Within DFT-PBEsol, the (10-10) C14 Be2V surface (3.8 Å film) is found to have a density of states within about 0.2 eV of the Fermi level of 0.764 states/eV per atom.
A nanosheet of cadmium(II) chloride [R-3m] (5 layers) was studied in PBE+D3(BJ), where its ionization energy equals 7.92 eV.